compound, space group, system, method, remark, result
As1 Ba1 Sb1, "P2₁/m, No. 11", +0.5% uniaxial strain along [001], DFT (PBEsol), doubtful, DOS near E_F (about ±0.2 eV) 0.320 states/eV per atom
UCuP₂ (uranium copper phosphide), "I4/mmm, No. 139", +1.5% biaxial strain in the (001) plane, AM05, -, DOS near E_F (about ±0.2 eV) 1.425 states/eV per atom; spin polarization around the Fermi energy 62.59 %; largest local magnetic moment (spin contribution) 1.390 μB
V2TiWS8, Pmm2, -, PBEsol+DMFT, -, largest persistent d-electron local moment in the paramagnet 0.682 μB; instantaneous d-shell moment (maximum over sites) 1.839 μB; mass enhancement m*/m 1.509
As8 Ga3 Sb5, "Pmm2, No. 25", -, r2SCAN meta-GGA, -, average volume per atom 27.8 A^3/atom